Simulation summary

| formula | space group | case | method | remark | E$_{vac}$ − E$_F$ [eV] |
|---|---|---|---|---|---|
| CuSnO$_2$ | #99 | 2D sheet, 2L | rev-vdW-DF2 | doubtful | 5.33 |
| Al3Ag | Pm-3m | (111) surface, 7.0 Å film | DFT-PBEsol | - | 4.19 |
| CuZnAl$_4$ | #97 | (100) face, 12.4-Å-thick slab | AM05 | - | 4.11 |
| TaSiC$_2$ | #160 | (11-20) face, 4.8-Å-thick slab | DFT (LDA) | - | 4.62 |
| rhodium | - | thin (111)-oriented layer, ~11 Å thick | DFT (LDA) | - | 5.57 |
| Ta$_2$VC$_3$ | #71 | (001) face, 18.5-Å-thick slab | DFT-PBE | - | 4.15 |
| Co$_2$Ag$_2$Al$_3$ | #8 | (010) face, 7.1-Å-thick slab | SCAN | - | 4.25 |
| AuCu$_3$Sn$_4$ | #12 | (010) face, 6.3-Å-thick slab | DFT-r2SCAN | - | 4.43 |